According to DFT-r2SCAN, ScCmO4 in P4/mmm has a net magnetic moment of 5 μB per formula unit, a magnetisation μ0M of 0.83 T and a spin polarization ratio at the Fermi level of 100 %.
According to DFT-r2SCAN, triclinic Ag1 Cd2 Cu1 F8 in P-1 has a nearest-neighbour bond length d(Cu–F) of 1.89 Å, a nearest-neighbour bond length d(Ag–F) of 2.08 Å and a nearest-neighbour bond length d(Cd–F) of 2.27 Å.